Calculated properties

Crystal; Case; Method; Remark; Result
hydroxylated (0001) surface of wurtzite ZnO with 5.6 bridging OH groups per nm²; "N atom (in C2H7InNO; bonded to 2 C and In, and to Zn of the surface) of the adsorbed product of the step O-In(NMe2)2* + H2O → O-In(NMe2)(OH)* + HNMe2 (earlier: In(NMe2)3 monomer binds at O-H and loses NMe2 as HNMe2), areal coverage of 0.92 per square nanometer"; HSE06 ΔSCF on r2SCAN+rVV10 geometries; "its lab check passed, but had no case like this; the slab has an unscreened polarization field; the slab's own field lowers the top's lines by roughly 0.2 eV against the substrate's; the product may have lower forms"; binding energy Eb of the nitrogen 1s level with respect to the vacuum level of the surface without adsorbates (calibrated to one measured line) 401.65 eV
a-InGaZnO (In:Ga:Zn = 2:1:3); "O atom (bonded to 2 In and 2 Zn; 2.66 Å from the defect) at an O vacancy (charge +2; the missing O was bonded to 1 In and 3 Zn; nearest metals Zn at 1.9 Å, Zn at 2.1 Å, In at 2.5 Å, Zn at 2.6 Å and Zn at 3.1 Å)"; r²SCAN; "such values missed their lab check; a learned potential made the glass"; "¹⁷O quadrupole coupling constant (C_Q) -2.03 MHz; electric field gradient asymmetry parameter 0.69"